With r2SCAN+rVV10, we obtain for a gain peak (mostly the O-H stretch of weakly hydrogen-bonded OH bonded to two Al; the higher in wavenumber of 2 such) in the infrared difference spectrum (after less before, reacting groups only, field normal to the surface, 20 cm-1 line width) of the step Ru(chd)(CO)3 → Ru(chd)(CO)2* + CO (chd = 1,3-cyclohexadiene) on hydroxylated α-Al2O3(0001), with 15.3 bridging OH per nm² (1.4 nm² cell) (remark: such values missed their lab check in r2SCAN+rVV10; the product may have lower forms) a harmonic frequency of 3857 cm⁻¹. With LAK ΔSCF on r2SCAN geometries, we obtain for a C atom (bonded to 5 Ti at 2.01 to 2.13 Å; 2.1 Å from the defect's centre; 2.0 Å into the electrode from the electrode's outer plane) at a Ti vacancy (in the electrode's outer plane) in a stack of m-phase HfO2(001) contacted on both sides by Ti3AlC(001) (remark: atoms' shifts narrowly missed their lab check; one small model of the interface; atoms move off their sites; the stack's own moments are left out) a C 1s BE (vs. EF, calibrated to one measured line) of 281.63 eV and a C 1s binding energy shift with respect to the average peak position within the electrode without the defect of -0.37 eV. Calculations on one impact of a neutral 50 eV Ar atom on α-cristobalite SiO2 (101) with 4.9 Q3 silanols/nm², after 4.9 HCl/nm² was added (perpendicular incidence, aimed 0.1 Å off the highest Si atom, path 1.42 Å from Cl (2.3 Å above the top) and 0.07 Å from H (0.8 Å above the top), substrate at 0 K) with r2SCAN+rVV10 on r2SCAN geometries (remark: not checked against measurements; a longer run might end differently; one trajectory, not a mean) yield a permanent energy change from the Ar impact (relaxed slab with the Ar and any ejected species at rest, vs. untouched slab and free projectile) of 5.26 eV. Calculations on the splitting of surface-bound HCHO into surface-bound CH2 and one oxygen adatom on ruthenium (0001) precovered with methylcyclopentadienyl at an areal density of 1.9 nm⁻² (in-plane cell area 1.59 nm²) with optB88-vdW//rev-vdW-DF2 (remark: the same calculation in rev-vdW-DF2 missed its lab check on clean surfaces' barriers; the clean surface's cell may differ in width) yield a transition-state destabilisation relative to the clean surface, both energies referenced to the gas (positive = less stable) of -0.07 eV. Calculations on an O atom (bonded to 2 Ga and 1 Zn; 3.94 Å from the defect) at an O vacancy (charge +2; the missing O was bonded to 1 In and 2 Ga; nearest metals Ga at 2.1 Å, In at 2.1 Å, Ga at 2.6 Å, Ga at 3.0 Å and In at 3.5 Å) in amorphous indium gallium zinc oxide with an atomic ratio of In:Ga:Zn = 1:4:1 with r2SCAN meta-GGA (remark: not checked against measurements; a learned potential made the glass; without the cell's charged background, about 0.2 eV higher per unit of positive charge; with the core hole its sign may differ) yield an initial-state ΔBE(O 1s) vs. the O mean in the defect-free film of -0.06 eV and a ΔEB(O 1s, initial state) with respect to the same site in the defect-free cell of -0.10 eV. With r2SCAN + Landauer transport, we obtain for Si at the Σ7 (321)[-111] symmetric tilt grain boundary in fcc Cu (substituting for Cu, 1.05 solute atoms per nm²) (remark: this method missed its lab check on pure metals' clean boundaries; may not be converged) an increase in resistance-area product over the clean boundary of 0.026 fΩ m², an ASR (area-specific resistance) of 0.183 fΩ m², a R̄ of 17.3 % and a Landauer G/A of 0.9462 ×10¹⁵ S/m². With HSE06 hybrid DFT, we obtain for an O vacancy with one H 4.3 Å away (charge 0; as H on metal; the missing O was bonded to 2 In and 2 Zn; the metals nearest to the vacant site are Zn at 1.9 Å, In at 2.1 Å, Zn at 2.2 Å, Zn at 2.6 Å and Zn at 3.2 Å) in amorphous indium gallium zinc oxide with an atomic ratio of In:Ga:Zn = 1:1:2 (remark: not checked against measurements; a learned potential made the glass; it may ionize in a larger cell) an excess energy over the mean of the next higher and next lower charge states (positive means never the ground state) of 1.27 eV. With HSE06 hybrid DFT, we obtain for a pair made of Y replacing La and a vacancy on the O sublattice in hexagonal La2O3 (P-3m1, trigonal) (charge -1, spin 1/2, on the O site with 6 La at a mean 2.73 Å, about C1 symmetry, nucleus: La with 7 O at 2.31 to 2.76 Å, 6.74 Å from the atom with the most spin) (remark: this charge is never the stable one; the defect's images may have set the spin's place) a site spin magnetisation (Voronoi-cell integration) of 0.005 electrons, a d-orbital spin population in the atom's PAW sphere of 0.003 electrons and an atomic f spin population ρf (PAW sphere) of 0.002 electrons. With r2SCAN+rVV10, we obtain for one He atom in CaMgSi2O6 glass (solute at rest in its lowest-energy site in one amorphous cell, centred 2.6 Å from the nearest atom of the solute-free host, minimum solute–host separation r(He–O) = 2.63 Å) (remark: a learned potential made the glass) a net Bader charge of the helium atom of -0.03 e, a max. glass-atom displacement of 0.07 Å and a deformation energy of the glass of 0.01 eV. With transition-state theory on r2SCAN+rVV10, we obtain for the reaction W-O + H2 → W-H + H-O of one molecule with one W-O bond in WO3 glass (one bond chosen as representative, 1.83 Å long, coordination 6 O at the attacked W and 2 W at the leaving O, angle at that O 112°) (remark: not checked against measurements; a learned potential made the glass; its cells are open ones, with large voids; reducing the cations instead may be far more favourable; the attacked bond doesn't fully break; no tunnelling or back reaction) a base-10 logarithm of the ZPE-inclusive rate prefactor in s⁻¹ at 25 °C of 9.3, a base-10 logarithm of the ZPE-inclusive rate prefactor in s⁻¹ at 400 °C of 9.2 and a base-10 logarithm of the ZPE-inclusive rate prefactor in s⁻¹ at 900 °C of 9.1. With harmonic transition-state theory on rev-vdW-DF2, we obtain for the reaction Si3H8* + Br* → SiH3SiH2SiH2* + HBr* on Si-terminated Mo3Si(110) precovered with 7.4 Br per nm² (in-plane cell area 1.35 nm²) (remark: this method missed its lab check on clean surfaces' barriers; the barrier may be too high, as the path starts above the reactants' lowest state; the layer rearranges into a higher form than its reference, and a lower one may exist) a log10 kb (s⁻¹ per site, unit coverages) at 300 °C of -3.6. With B2GP-PLYP-D3(BJ)//ωB97X-D3(BJ), we obtain for gaseous AlCl2(iPr-amd) (name: dichloro(N,N'-diisopropylacetamidinato)aluminium) (remark: not checked against measurements; the ion is at best metastable) a first VDE of the corresponding monoanion of 1.08 eV. Calculations on the gas-phase reaction MoH2Cp2 + Si(NH2)4 → MoH(NHSi(NH2)3)Cp2 + H2 (second reactant: a molecular model of an amino group; surface modeled: silicon nitride) with transition-state theory with Eckart tunneling on PBE0-D3(BJ)//ωB97X-D3(BJ) (remark: not checked against measurements) yield a log10(k∞/cm³ molecule⁻¹ s⁻¹) at 100 °C of -53.5, a log10(k∞/cm³ molecule⁻¹ s⁻¹) at 200 °C of -45.4, a log10(k∞/cm³ molecule⁻¹ s⁻¹) at 300 °C of -40.1 and a log10(k∞/cm³ molecule⁻¹ s⁻¹) at 400 °C of -36.3. Calculations on the reaction SiH2I* → SiH2* + I* on Si/Ti-terminated Ti5Si3(0001) with harmonic transition-state theory on RPBE//rev-vdW-DF2 (remark: the program warned about an electronic state; a lower path, on which other bonds change too, may exist; a much lower path may exist; no saddle was found on the path) yield a log10(kf/s⁻¹) at 200 °C of 2.8, a log10(kf/s⁻¹) at 300 °C of 4.7, a log10(kf/s⁻¹) at 400 °C of 6.1 and a log10 kb (s⁻¹ per site, unit coverages) at 300 °C of -2.6. Calculations on a surface N atom (bonded to 5 Ti, and to C of the adsorbate; level with the adsorbate-free surface's top heavy atom) beside intact adsorbed CF2 on clean (100) surface of TiN (surface coverage 0.86 nm⁻²) with RPBE ΔSCF on r2SCAN+rVV10 geometries (remark: its lab check passed, but had no case like this) yield a N 1s binding energy (referenced to the Fermi level, calibrated to one measured line) of 397.85 eV and a N 1s relative binding energy (substrate line set to zero) of 0.63 eV. Calculations on the band of the bend of OH bonded to Ga (the higher in wavenumber of 2 such; one mode per cell) at the reacting site before the step O-H* + O-ZnEt* → (O)2Zn* + C2H6 (earlier: ZnEt2 binds at O-H and loses Et as C2H6) on amorphous InGaZnO4 with 6.9 OH per nm² (1.2 nm² cell) with DFT (PBEsol) (remark: not checked against measurements; one small patch, and a learned potential made the glass; rough, from few k-points) yield an absolute IR intensity A per cell (E ∥ surface, both directions summed) of 100 km/mol.